First-principles data

compound & case & method & remark & Zr 3d5/2 BE shift from the substrate signal [eV] & final-state contribution to the Zr 3d5/2 core-level shift relative to the substrate peak [eV] \\
\hline
OH-terminated m-ZrO$_2$($\bar{1}$11) (4.5 bridging OH nm⁻²) & surface Zr atom (bonded to 6 O; 1.8 Å below the adsorbate-free surface's top heavy atom) beside intact adsorbed Ta(NMe2)5, coverage 0.75 per nm² & r2SCAN ΔSCF on r2SCAN+rVV10 geometries & its lab check passed, but had no case like this; at best metastable, as a reacted form is lower; a bond of the surface opens; less sure, as electrons probably drifted into a level that the hole pulls down; less sure for a transition metal in a compound & -0.06 & -0.10 \\